## amorphous In-Zn oxide (In:Zn = 2:1), In atom (neighbours O at 2.09, 2.11, 2.16, 2.20 and 2.25 Å; nearest metal In at 3.20 Å; 3.62 Å from the defect) at an O vacancy with one H 3.6 Å away (charge 0; as H on metal; the missing O was bonded to 3 In; the metals nearest to the vacant site are In at 2.0 Å, In at 2.0 Å, In at 2.7 Å, In at 3.4 Å and In at 3.5 Å)
DFT (r2SCAN) results
remark: not checked against measurements; a learned potential made the glass; it may ionize in a larger cell; this method's Ga and In couplings were 30 to 70% too small in two measured radicals; the isotropic part lacks core polarization; this form is never the stable one in HSE06
Fermi contact term for ¹¹⁵In: 57.8 MHz
¹¹⁵In hyperfine coupling tensor principal component (smallest in magnitude): 56.0 MHz
¹¹⁵In A-tensor principal value (middle by absolute value): 56.4 MHz
¹¹⁵In HFCC (largest-magnitude principal component): 61.0 MHz

## the reaction 1/4 [CuCl]4(g) + 1/2 HCOOH(g) → Cu(s) + 1/2 CO2(g) + HCl(g)
RPBE//rev-vdW-DF2 results
remark: this method missed its lab check, putting depositions too far uphill
ΔE_elec of reaction: 0.01 eV
reaction free energy ΔG(T = 200 °C, pi = 1 bar for each gas): -0.45 eV
reaction free energy ΔG(T = 300 °C, pi = 1 bar for each gas): -0.53 eV
reaction free energy ΔG(T = 400 °C, pi = 1 bar for each gas): -0.61 eV

## amorphous SiO2 with 4.1 OH per nm², band of the Si-O stretch of OH bonded to Si (mixed with the bend of OH bonded to Si; Si-O stretch of O bonded to Hf and Si; the higher in wavenumber of 2 such; 2 modes per cell) at the reacting site before the step O-H* + (O)2Hf(C5H5)(NMe2)* → (O)3Hf(C5H5)* + HNMe2 (earlier: HfCp(NMe2)3 binds at O-H and loses NMe2 as HNMe2, then the grafted group loses NMe2 as HNMe2 to another O-H), 1.5 nm² cell
rev-vdW-DF2 results
remark: not checked against measurements; one small patch, and a learned potential made the glass
IR intensity per cell with the field normal to the surface: 11 km/mol

## surface reaction Si3H8* → SiH3SiH2SiH2* + H* over PtSi(011), Si-terminated, axes b < a < c, with a preadsorbed F density of 5.1 per nm², periodic surface cell of 1.58 square nanometres
RPBE//rev-vdW-DF2 results
remark: not checked against measurements; it may split as it lands
ΔEr (each adsorbed species calculated separately): 0.21 eV

## MoI–MoSi2(110) adsorption system (tetragonal substrate, molybdenum/silicon surface termination)
rev-vdW-DF2 results
q_Bader(ads): -0.37 e
ΔΦ (after minus before adsorption) at one adsorbate per 1.25 nm²: 0.01 eV
top harmonic vibrational frequency of the adsorbed species: 236 cm⁻¹

## the reaction Mo(NH2)(CO)3* → Mo(CO)3* + NH2* on Mo/N-terminated β-Mo2N(001)
harmonic transition-state theory on optB88-vdW//rev-vdW-DF2 results
remark: the same calculation in rev-vdW-DF2 missed its lab check on barriers; a ligand is bound by another atom than usual
log10 of the reverse reaction rate per site in s⁻¹ at unit coverages and 300 °C: 9.9

## clean (2 × 1) Si(001) surface, band of the symmetric Si-Cl stretch of Cl bonded to Si (one mode per cell) at the reacting site after the step SiCl2(g) → SiCl2* (at neighbouring atoms of two dimers in one row (bare Ge and bare Ge)), slab model with a cell area of 2.4 nm²
DFT (PBEsol) results
remark: not checked against measurements; the product may have lower forms; rough, from few k-points
IR intensity per cell summed over both in-plane directions: 260 km/mol

## aqueous cleavage of the Sn-O bond of Sn(OH)3-OZn(OH)(H2O)2 (a cluster model of an oxide of In, Ga, Zn or Sn, such as IGZO or ITO) by HF with H3O⁺, explicit solvation by 3 extra waters, 1 molar etchant in preassociated form, bond from metal to entering group formed first
ωB97M-V/C-PCM//B3LYP-D4 results
remark: this method missed its lab check; the change with temperature is unreliable; the metal has fewer neighbors than in many solids, so may react far more easily than its film; the metal may hold too few waters; ωB97M-V's barriers on metals are below measured ones; forms with a further bridge, which can be much lower, were left out
log10 of the pseudo-first-order Eyring rate constant per bond in s⁻¹ at 80 °C and 1 mol/L preassociated etchant: 5.1

## amorphous In-Zn-O with In:Zn = 1:2, O atom (neighbours Zn at 1.97 Å (which has 4 O), Zn at 1.99 Å (4 O), Zn at 2.09 Å (4 O), In at 2.16 Å (5 O)), pristine structure from quench run 4, 1 eV line broadening, absolute energy scale set by the measured peak of ZnO
r2SCAN with half a core hole results
remark: not checked against measurements; a learned potential made the glass
peak absorption cross section at the oxygen K edge (1st peak out of 2): 0.94 Mb
X-ray absorption cross-section σ at the 2nd of 2 O K-edge peaks: 1.11 Mb

## Si replacing Al near the interface of an amorphous Al2O3 layer on amorphous SiO2, 4.9 Å from interface 2 in a-Al2O3, coordinated by 5 O
hybrid DFT (HSE06) results
remark: one site in one model; a metastable level; the glass itself may hold the carrier; includes a wider rearrangement of the stack; this method missed its lab check
(+1/0) charge transition level above the a-SiO2 VBM: 5.67 eV
separation between the amorphous SiO2 conduction-band edge and the +1/0 trap level, EC − Et: 1.80 eV

## polar Pca2₁ phase of ZrO2 with 6.25 cat.% Al and Cl on 3.12% of anion sites, σ = 0, Zr30Al2O62Cl2 SQS (one configuration), homogeneous P reversal through Pbcm, O anions traversing the metal planes
HSE06 on r2SCAN+rVV10 geometries results
calculated Eg (at the transition state): 5.16 eV

## reaction CoCp(CO)2(g) + 5/14 (CH3)3CNH2(g) → Co(s) + 15/14 CpH(g) + 5/14 CH3C(CH2)NH2(g) + 2 CO(g)
rev-vdW-DF2 results
remark: this method missed its lab check, putting depositions too far uphill
ΔE_elec of reaction: 2.41 eV
reaction free energy ΔG(T = 200 °C, pi = 1 bar for each gas): 0.76 eV
reaction free energy ΔG(T = 300 °C, pi = 1 bar for each gas): 0.44 eV
reaction free energy ΔG(T = 400 °C, pi = 1 bar for each gas): 0.14 eV